With r2SCAN ΔSCF on r2SCAN+rVV10 geometries, we obtain for a surface Zn atom (bonded to 3 O, and to O of the adsorbate; 1.0 Å below the adsorbate-free surface's top heavy atom) beside reacted CO2 (turned into CHO3 (with OH from the slab, on In and Zn)) on a-InGaZnO₄ with OH coverage of 6.9 nm⁻² (adsorbed at a surface density of 0.86 × 10¹⁴ per cm²) (remark: its lab check passed, but had no case like this; one small patch, and a learned potential made the glass; the surface is metastable, as it has a lower form; its calibration, in a metal, may not carry over; other products may be lower) a Zn 2p3/2 binding energy (referenced to the vacuum level of the adsorbate-free surface, calibrated to one measured line) of 1026.76 eV. With HSE06 ΔSCF on r2SCAN+rVV10 geometries, we obtain for a surface Zn atom (bonded to 3 O, and to O of the adsorbate; 1.3 Å below the adsorbate-free surface's top heavy atom; Zn-O 1.96 to 1.98 Å, Zn-adsorbate O 2.06 Å) beside intact adsorbed acetic acid on ZnO(0001) (wurtzite, hydroxylated, 5.6 bridging OH/nm²) (adsorbed at a surface density of 0.92 × 10¹⁴ per cm²) (remark: the slab has an unscreened polarization field; the slab's own field lowers the top's lines by roughly 0.2 eV against the substrate's; its calibration, in a metal, may not carry over; at best metastable, as a reacted form is lower; a bond of the surface opens) a Zn 2p3/2 binding energy (referenced to the vacuum level of the adsorbate-free surface, calibrated to one measured line) of 1024.51 eV. Calculations on a Zn atom (bonded to 2 C, and to 4 Mo of the surface) of intact adsorbed ZnEt2 on bare Mo(110) (coverage 0.89 per nm²) with r2SCAN ΔSCF on r2SCAN+rVV10 geometries (remark: its lab check passed, but had no case like this; its calibration, in a metal, may not carry over; at best metastable, as a reacted form is lower) yield a binding energy of the Zn 2p3/2 photoemission line (zero at the Fermi level, calibrated using one measured line) of 1021.17 eV.